DFT results

Crystal; Case; Theory; Remark; Result
bond scission of adsorbed CH₂C(O)CHCC(C)CC that gives CHC(O)CHCC(C)CC* and H* on ruthenium (10-11); -; harmonic transition-state theory on rev-vdW-DF2; this method missed its lab check on barriers; "log10 of the forward rate coefficient in s⁻¹ at 200 °C 8.4; log10 of the forward rate coefficient in s⁻¹ at 300 °C 9.2; log10 of the forward rate coefficient in s⁻¹ at 400 °C 9.8; log10 kb (s⁻¹ per site, unit coverages) at 300 °C 7.5"
reaction Mo(N(CH3)2)4* + O* → Mo(CH3NCH2)(N(CH3)2)3* + OH* on Mo(110) precovered with 4.6 O per nm²; simulation cell of 1.75 nm² in the surface plane; harmonic transition-state theory on RPBE//rev-vdW-DF2; may be too fast, as any rise to the separated fragments isn't counted; "lg(kf/s⁻¹) at 200 °C, site-normalised, unit coverages -1.2; lg(kf/s⁻¹) at 300 °C, site-normalised, unit coverages 1.2; lg(kf/s⁻¹) at 400 °C, site-normalised, unit coverages 2.9"
reaction POF₃* → PF₃* + O* on Ir(111) precovered with 2.9 PF₃ per nm²; simulation cell of 1.03 nm² in the surface plane; harmonic transition-state theory on r²SCAN+rVV10//rev-vdW-DF2; the same calculation in rev-vdW-DF2 missed its lab check on clean surfaces' barriers; "log10 of the forward rate coefficient in s⁻¹ at 200 °C 11.9; log10 of the forward rate coefficient in s⁻¹ at 300 °C 12.1; log10 of the forward rate coefficient in s⁻¹ at 400 °C 12.2; log10 kb (s⁻¹ per site, unit coverages) at 300 °C 5.7"
reaction Mo((CH3)3CN)2* → Mo((CH3)3CN)* + (CH3)3CN* on Si-terminated hexagonal MoSi2(10-11); -; harmonic transition-state theory on r²SCAN+rVV10//rev-vdW-DF2; the same calculation in rev-vdW-DF2 missed its lab check on barriers; "log10 of the forward rate coefficient in s⁻¹ at 200 °C 6.0; log10 of the forward rate coefficient in s⁻¹ at 300 °C 7.3; log10 of the forward rate coefficient in s⁻¹ at 400 °C 8.2; log10 kb (s⁻¹ per site, unit coverages) at 300 °C 3.2"
the reaction Ni(iPr-amd)* + H* → Ni* + HiPr-amd* on Si-terminated NiSi2(111); HiPr-amd: N,N'-diisopropylacetamidine, iPr-amd: N,N'-diisopropylacetamidinate; harmonic transition-state theory on r²SCAN+rVV10//rev-vdW-DF2; "the same calculation in rev-vdW-DF2 missed its lab check on barriers; a much lower path may exist"; "lg(kf/s⁻¹) at 200 °C, site-normalised, unit coverages -4.9; lg(kf/s⁻¹) at 300 °C, site-normalised, unit coverages -1.8; lg(kf/s⁻¹) at 400 °C, site-normalised, unit coverages 0.4; log10 kb (s⁻¹ per site, unit coverages) at 300 °C 6.2"
the reaction Hacac* → acac* + H* on Al/Rh-terminated RhAl(110); Hacac: acetylacetone (enol), acac: acetylacetonate; harmonic transition-state theory on rev-vdW-DF2; this method missed its lab check on barriers; "log10 of the forward rate coefficient in s⁻¹ at 200 °C 10.9; log10 of the forward rate coefficient in s⁻¹ at 300 °C 11.4; log10 of the forward rate coefficient in s⁻¹ at 400 °C 11.7; log10 kb (s⁻¹ per site, unit coverages) at 300 °C 4.3; log10 of the reaction probability per incident gas molecule at 300 °C 0.0"
the reaction Rh(CH2CHCH)(CO)2* → Rh(CO)2* + CH2CHCH* on Rh(111); -; harmonic transition-state theory on optB88-vdW//rev-vdW-DF2; "the same calculation in rev-vdW-DF2 missed its lab check on barriers; DFT didn't follow the whole path"; "log10 of the forward rate coefficient in s⁻¹ at 200 °C 6.9; log10 of the forward rate coefficient in s⁻¹ at 300 °C 8.1; log10 of the forward rate coefficient in s⁻¹ at 400 °C 8.9; log10 kb (s⁻¹ per site, unit coverages) at 300 °C 9.1"
reaction AlH2(EtCp)* → AlH(EtCp)* + H* on Al/Ni-terminated NiAl(110); -; harmonic transition-state theory on rev-vdW-DF2; "this method missed its lab check on barriers; no saddle, as the path falls straight to the products"; "log10 of the forward rate coefficient in s⁻¹ at 200 °C 10.8; log10 of the forward rate coefficient in s⁻¹ at 300 °C 11.0; log10 of the forward rate coefficient in s⁻¹ at 400 °C 11.1; log10 kb (s⁻¹ per site, unit coverages) at 300 °C 10.5; log10 of the reaction probability per incident gas molecule at 300 °C 0.0"
Ta(CH₃O)₄* dissociation to Ta(CH₃O)₃* + CH₃O* on TaSi₂(10-12)-Si; -; harmonic transition-state theory on rev-vdW-DF2; this method missed its lab check on barriers; "log10 of the forward rate coefficient in s⁻¹ at 200 °C 4.0; log10 of the forward rate coefficient in s⁻¹ at 300 °C 5.3; log10 of the forward rate coefficient in s⁻¹ at 400 °C 6.1"
reaction Ir(acac)2* + H* → Ir(acac)* + Hacac* on Al/Ir-terminated IrAl(110); Hacac: acetylacetone (enol), acac: acetylacetonate; harmonic transition-state theory on optB88-vdW//rev-vdW-DF2; "the same calculation in rev-vdW-DF2 missed its lab check on barriers; the barrier may be far too high, as the path may not begin at the reactant's lowest pose; DFT didn't follow the whole path"; "lg(kf/s⁻¹) at 200 °C, site-normalised, unit coverages -11.3; lg(kf/s⁻¹) at 300 °C, site-normalised, unit coverages -6.9; lg(kf/s⁻¹) at 400 °C, site-normalised, unit coverages -3.9; log10 kb (s⁻¹ per site, unit coverages) at 300 °C -4.0"
reaction Al(dmap)(CH3)2* → Al(dmap)(CH3)* + CH3* on Cu(111); dmap: 1-dimethylamino-2-propoxide; harmonic transition-state theory on optB88-vdW//rev-vdW-DF2; the same calculation in rev-vdW-DF2 missed its lab check on barriers; "log10 of the forward rate coefficient in s⁻¹ at 200 °C 5.0; log10 of the forward rate coefficient in s⁻¹ at 300 °C 6.2; log10 of the forward rate coefficient in s⁻¹ at 400 °C 7.0; log10 kb (s⁻¹ per site, unit coverages) at 300 °C 8.2; log10 of the reaction probability per incident gas molecule at 300 °C -2.1"
HCN* → CN* + H* on Co/Si-terminated CoSi(100); -; harmonic transition-state theory on rev-vdW-DF2; this method missed its lab check on barriers; "log10 of the forward rate coefficient in s⁻¹ at 200 °C 7.6; log10 of the forward rate coefficient in s⁻¹ at 300 °C 8.6; log10 of the forward rate coefficient in s⁻¹ at 400 °C 9.3; log10 kb (s⁻¹ per site, unit coverages) at 300 °C 8.8; log10 of the reaction probability per incident gas molecule at 300 °C 0.0"
CH₂NH(a) → CH₂(a) + NH(a), NiSi(111), Ni/Si termination; -; harmonic transition-state theory on optB88-vdW//rev-vdW-DF2; the same calculation in rev-vdW-DF2 missed its lab check on barriers; "log10 of the forward rate coefficient in s⁻¹ at 200 °C 3.3; log10 of the forward rate coefficient in s⁻¹ at 300 °C 5.1; log10 of the forward rate coefficient in s⁻¹ at 400 °C 6.5; log10 kb (s⁻¹ per site, unit coverages) at 300 °C 1.2; log10 of the reaction probability per incident gas molecule at 300 °C 0.0"
dissociation of adsorbed CO₂ into adsorbed CO and an adsorbed O atom on Ni-terminated δ-Ni₂Si(100) (axes b < a < c); -; harmonic transition-state theory on optB88-vdW//rev-vdW-DF2; the same calculation in rev-vdW-DF2 missed its lab check on barriers; "log10 of the forward rate coefficient in s⁻¹ at 200 °C 8.5; log10 of the forward rate coefficient in s⁻¹ at 300 °C 9.3; log10 of the forward rate coefficient in s⁻¹ at 400 °C 9.8; log10 kb (s⁻¹ per site, unit coverages) at 300 °C -0.3; log10 of the reaction probability per incident gas molecule at 300 °C -3.5"
elementary step HCN* → CH* + N* on the Si-terminated (011) surface of IrSi (axes b < a < c); -; harmonic transition-state theory on r²SCAN+rVV10//rev-vdW-DF2; "the same calculation in rev-vdW-DF2 missed its lab check on barriers; a much lower path may exist"; "log10 of the forward rate coefficient in s⁻¹ at 200 °C -13.1; log10 of the forward rate coefficient in s⁻¹ at 300 °C -8.6; log10 of the forward rate coefficient in s⁻¹ at 400 °C -5.4; log10 kb (s⁻¹ per site, unit coverages) at 300 °C 5.8; log10 of the reaction probability per incident gas molecule at 300 °C -12.3"
surface reaction CH₂C_ads → CH₂_ads + C_ads over W(110); -; harmonic transition-state theory on RPBE//rev-vdW-DF2; -; "log10 of the forward rate coefficient in s⁻¹ at 200 °C 0.8; log10 of the forward rate coefficient in s⁻¹ at 300 °C 3.0; log10 of the forward rate coefficient in s⁻¹ at 400 °C 4.6; log10 kb (s⁻¹ per site, unit coverages) at 300 °C 0.8"